Simulation summary

Calculations on SO2 (space group Aea2) (-1% uniaxial strain along [010]) with r2SCAN+D3(BJ) yield a reciprocal of the direction-averaged inverse hole effective mass of 1.823 mₑ, a strain energy E_s of 0.206 meV/atom and a stress along the uniaxial loading direction (positive for tension) of -0.175 GPa.
Calculations on tetragonal HfSc2CaO6 (space group P4/mmm) with PBEsol (remark: doubtful) yield a reciprocal of the direction-averaged inverse hole effective mass of 0.876 mₑ.
Calculations on monoclinic C8H8N2O2 (space group C2/c) with r2SCAN+D4 (remark: doubtful) yield a reciprocal of the direction-averaged inverse hole effective mass of 3.526 mₑ.
Calculations on alpha-GeSe (space group Pnma) (-1.5% uniaxial strain along [010]) with r2SCAN+rVV10 yield a reciprocal of the direction-averaged inverse hole effective mass of 0.902 mₑ, a strain energy E_s of 0.896 meV/atom and a stress along the uniaxial loading direction (positive for tension) of -0.861 GPa.
With PBEsol, we obtain for monoclinic AlCsS2 (space group C2/c) (-0.75% [010] uniaxial strain) a reciprocal of the direction-averaged inverse hole effective mass of 1.850 mₑ, a strain energy E_s of 0.125 meV/atom and a stress along the uniaxial loading direction (positive for tension) of -0.146 GPa.
Calculations on monoclinic Ti2ZrBaO7 (space group C2) with PBEsol (remark: doubtful) yield a reciprocal of the direction-averaged inverse hole effective mass of 2.910 mₑ.
Calculations on monoclinic Mg6S3SeTe2 (space group Cm) with LDA (remark: doubtful) yield a reciprocal of the direction-averaged inverse hole effective mass of 0.542 mₑ.
With HSE06, we obtain for rhombohedral InGdS2 (space group R-3m) a reciprocal of the direction-averaged inverse hole effective mass of 0.278 mₑ and a maximum spin magnetic moment on a single atom of 6.867 Bohr magnetons.
With PBEsol, we obtain for Mg2GaVO6 (space group R3) (on the lattice of Mg2InVO6) a reciprocal of the direction-averaged inverse hole effective mass of 1.427 mₑ.
Calculations on CIn4Cl6O (space group R3m) with r2SCAN+D3(BJ) (remark: doubtful) yield a reciprocal of the direction-averaged inverse hole effective mass of 1.053 mₑ.
With GLLB-SC, we obtain for triclinic C4H4O2 (space group P-1) (at 2 GPa) a reciprocal of the direction-averaged inverse hole effective mass of 2.928 mₑ.
Calculations on Y2Si2S7 (space group C2/m) with MGGAC yield a reciprocal of the direction-averaged inverse hole effective mass of 1.069 mₑ.
With rVV10, we obtain for monoclinic C9H10P2 (space group P21) (remark: doubtful) a reciprocal of the direction-averaged inverse hole effective mass of 7.012 mₑ.
Calculations on cubic Bi2Si2O7 (space group Fd-3m) with mBJ yield a reciprocal of the direction-averaged inverse hole effective mass of 4.243 mₑ.
With HSE06+D3(BJ), we obtain for triclinic C9H5N (space group P-1) (biaxially strained by +1.5% in the (001) plane) (remark: doubtful) a reciprocal of the direction-averaged inverse hole effective mass of 2.596 mₑ.
With mBJ, we obtain for Lu2Pt2O7 (space group Fd-3m) (-2.4% biaxial strain in the (111) plane) a reciprocal of the direction-averaged inverse hole effective mass of 1.804 mₑ.
With PBEsol, we obtain for GaBP2 (space group P-4m2) (remark: doubtful: the gap is so narrow that the bands may be inverted) a reciprocal of the direction-averaged inverse hole effective mass of 0.237 mₑ.
Calculations on triclinic Rb2Sb2OSe3 (space group P1) with mTASK (remark: doubtful) yield a reciprocal of the direction-averaged inverse hole effective mass of 5.151 mₑ.
With rev-vdW-DF2, we obtain for monoclinic Sn2ZrS4Se2 (space group Cm) (+0.8% [010] uniaxial strain) (remark: doubtful) a reciprocal of the direction-averaged inverse hole effective mass of 0.728 mₑ.
With LMBJ, we obtain for CsGeH (space group P21/m) a reciprocal of the direction-averaged inverse hole effective mass of 0.978 mₑ.
With r2SCAN+D3(BJ), we obtain for monoclinic PS2 (space group C2/m) a reciprocal of the direction-averaged inverse hole effective mass of 0.331 mₑ.
Calculations on Zn4SSe3 (space group Amm2) (-0.5% uniaxial strain along [010]) with PBEsol yield a reciprocal of the direction-averaged inverse hole effective mass of 0.248 mₑ, a strain energy E_s of 0.175 meV/atom and a stress along the uniaxial loading direction (positive for tension) of -0.414 GPa.
With BEEF-vdW, we obtain for triclinic C6Al2Cl10N2S4 (space group P-1) (at 1 GPa) a reciprocal of the direction-averaged inverse hole effective mass of 3.005 mₑ.
Calculations on trigonal Mo2S2SeTe (space group P3m1) with LDA yield a reciprocal of the direction-averaged inverse hole effective mass of 1.057 mₑ.
Calculations on rhombohedral AlNaS2 (space group R-3m) (at the lattice parameters of AgAlS2) with v2-sregTM (remark: doubtful) yield a reciprocal of the direction-averaged inverse hole effective mass of 0.832 mₑ.
With PBEsol, we obtain for tetragonal Hf2La2O5Se2 (space group I4/mmm) (biaxially strained by +1.5% in the (001) plane) a reciprocal of the direction-averaged inverse hole effective mass of 0.545 mₑ, a strain energy E_s of 5.333 meV/atom and an average in-plane stress (tensile positive) of 3.258 GPa.
Calculations on Ba3SnS4 (space group Pmm2) with GLLB-SC yield a reciprocal of the direction-averaged inverse hole effective mass of 0.770 mₑ.
Calculations on M-type LuTaO4 (space group C2/c) (+1% biaxial strain in the (001) plane, other dimensions held) with r²SCAN yield a reciprocal of the direction-averaged inverse hole effective mass of 1.811 mₑ, a strain energy E_s of 1.952 meV/atom and an average in-plane stress (tensile positive) of 3.541 GPa.
With rVV10, we obtain for rhombohedral Pb2CdBr6 (space group R-3m) a reciprocal of the direction-averaged inverse hole effective mass of 0.826 mₑ, a G_VRH of 7.80 GPa, a Hill Young's modulus E_H of 20.67 GPa, a C11 of 35.70 GPa and a C12 of 15.29 GPa.
With LDA, we obtain for C4H9AsO4S (space group Pc) a reciprocal of the direction-averaged inverse hole effective mass of 1.789 mₑ.
Calculations on triclinic C4H20Al4Cl2P2O6 (space group P-1) with r2SCAN+D3(BJ) (remark: doubtful) yield a reciprocal of the direction-averaged inverse hole effective mass of 2.476 mₑ.
With HLE17, we obtain for monoclinic Sn3SiS4Se4 (space group P2/m) (biaxially strained by -0.75% in the (100) plane) a reciprocal of the direction-averaged inverse hole effective mass of 0.575 mₑ.